First-principles data

Formula	Symmetry	System	Functional	Remark	Result
the reaction Ta(NH2)Br2* → Ta(HBr)(NH)Br* on N-terminated ε-TaN(10-11)	-	-	harmonic transition-state theory on RPBE//rev-vdW-DF2	only an estimate, as no saddle converged	log10 of the forward rate constant in s⁻¹ (200 °C) -1.9; log10 of the forward rate constant in s⁻¹ (300 °C) 0.7; log10 of the forward rate constant in s⁻¹ (400 °C) 2.6; log10 of the backward rate constant in s⁻¹ (300 °C) 11.8
amorphous mixed oxide of indium, gallium and zinc in the atomic proportions 4:1:1	-	In atom (neighbours O at 2.04, 2.07, 2.10, 2.23 and 2.30 Å; nearest metal Ga at 3.26 Å; 2.69 Å from the defect) at interstitial H (charge 0; as H on metal; nearest metals In at 2.2 Å, In at 2.6 Å, Ga at 2.6 Å, In at 2.7 Å and In at 3.0 Å)	r²SCAN	a learned potential made the glass; the structure isn't a minimum in HSE06; this method's Ga and In couplings were 30 to 70% too small in two measured radicals; the isotropic part lacks core polarization; this form is never the stable one in HSE06	isotropic ¹¹⁵In hyperfine coupling -62.0 MHz; principal ¹¹⁵In hyperfine value (smallest in size) -60.3 MHz; principal ¹¹⁵In hyperfine value (middle in size) -61.5 MHz; principal ¹¹⁵In hyperfine value (largest in size) -64.1 MHz
two-atom system of uncharged K and Hf in free space	-	lowest-lying state found, measured from the free-atom dissociation limit	scalar-relativistic CCSD(T)	not checked against measurements; lacks spin-orbit coupling, which matters here	interaction energy (1 Å apart) 144.3 eV; interaction energy (1.1 Å apart) 95.62 eV; interaction energy (1.2 Å apart) 64.90 eV; interaction energy (1.3 Å apart) 44.82 eV; interaction energy (1.4 Å apart) 31.36 eV; interaction energy (1.5 Å apart) 21.95 eV
SiO/Al3Sc(111) with mixed Al/Sc termination	-	-	rev-vdW-DF2	-	zero-point energy change on adsorption 0.02 eV; net Bader charge on the adsorbate -1.87 e; work function change on adsorption (one adsorbate per 1.16 nm²) 0.06 eV; highest harmonic wavenumber of the adsorbate 426 cm-1
silicon	#227	under (001)[110] shear, all other stress components relaxed	RPBE	the same calculation in r2SCAN missed its lab check	ideal shear strength (first peak of the true stress) 14.3 GPa
M-phase (P21/c) ZrO2 (-111) film with 6 layers of metal ions and vacuum on both sides	-	Zr-site Al doping at mid-thickness, 2 Al and 1 vacant O site per 44 Å² of film, uncapped	LDA on r2SCAN+rVV10 geometries	not checked against measurements; the doped film is only metastable	solution energy (taking up corundum and giving off monoclinic ZrO2) 1.585 eV per Al; magnitude of the change on doping in the vacuum-level step 0.05 eV
aluminum nitride	-	As-for-Al substitution	r2SCAN with HSE06 band edges	-	highest stable charge 2 e; lowest stable charge -2 e
Si-rich a-SiN:H with 13 at.% H (Si52N56H16 model)	-	reaction Si-N + H2 → Si-H + H-N of one molecule with one Si-N bond, for one representative 1.71 Å Si–N bond, attacked Si coordinated by 4 N, leaving N by 3 Si, at 105° and 117° to the breaking bond	PBE0-D3(BJ) on r2SCAN+rVV10 geometries	the glass is a bond-switching model; the attacked bond doesn't fully break	computed gap of the cell at Γ (at the transition state) 3.95 eV; computed gap of the cell at Γ (in the product) 3.94 eV
H⁺ formation from PbH⁺ by Pb loss in the gas phase	-	-	ωB97M-V//ωB97X-D3(BJ)	not checked against measurements; an atom's spin-orbit lowering may be too small	dissociation energy at 0 K 8.19 eV
gas-phase ion-pair formation e⁻ + ZrMeCl3 → ZrCl3⁺ + CH3⁻ + e⁻	-	-	PBE0-D3(BJ)//ωB97X-D3(BJ)	not checked against measurements	thermochemical threshold energy at 0 K 10.84 eV
alpha-quartz SiO2	P3221	Hf on Si's site next to interstitial H, charge +1, atom: Si with 4 O at 1.58 to 1.71 Å, 2.3 Å from the defect	r2SCAN ΔSCF	such values missed their lab check; the frozen core may make Si's shifts 10 to 20% too large	core-level Si 2p binding-energy shift (relative to the perfect crystal) 1.46 eV; initial-state part of the Si 2p shift (relative to the perfect crystal) 1.49 eV; final-state (screening) part of the Si 2p shift (relative to the perfect crystal) -0.03 eV
initially bare Al(111), after adsorbing 10.9 O per nm²	-	0.83 nm² cell	rev-vdW-DF2//r2SCAN+rVV10	r2SCAN+rVV10 missed its lab check on level shifts	work function 4.65 eV; change in work function from the unmodified surface 0.41 eV
4H-silicon carbide	-	defect pair of an O-for-C substitution and the Si vacancy, most stable geometry for each charge state	HSE06	not checked against measurements	lowest principal value of the elastic dipole (positive if it expands the crystal) (charge +1, Fermi level at the valence band top) -4.7 eV; middle principal value of the elastic dipole (positive if it expands the crystal) (charge +1, Fermi level at the valence band top) -1.3 eV; highest principal value of the elastic dipole (positive if it expands the crystal) (charge +1, Fermi level at the valence band top) 9.0 eV
the reaction Ta(CH3)3Cl2* → Ta(CH3)3Cl* + Cl* on Si-terminated TaSi2(10-12)	-	-	harmonic transition-state theory on r2SCAN+rVV10//rev-vdW-DF2	the same calculation in rev-vdW-DF2 missed its lab check on barriers	log10 of the forward rate constant in s⁻¹ (200 °C) 10.5; log10 of the forward rate constant in s⁻¹ (300 °C) 11.0; log10 of the forward rate constant in s⁻¹ (400 °C) 11.3; log10 of the backward rate constant in s⁻¹ (300 °C, per site at unit coverages) 6.5; log10 of the reaction probability per collision from the gas (300 °C) -0.4
(110)-oriented IrO2 with a clean surface	-	etch step CH3F(g) → CH3 (on 1 O) + F (on 1 Ir) (CH3F breaking its C-F bond), 1.20 nm² surface cell	r2SCAN+rVV10	a structure isn't fully relaxed	F-C distance at the transition state (a bond that the reaction breaks) 2.15 Å; lower bound on the transition state's imaginary frequency 432 cm-1
two-atom system of uncharged Ru and Sb in free space	-	head-on approach along the lowest potential curve found, at the stated c.m. energy	scalar-relativistic r2SCAN	not checked against measurements	distance of closest approach (at 1000 eV) 0.709 Å; distance of closest approach (at 3000 eV) 0.511 Å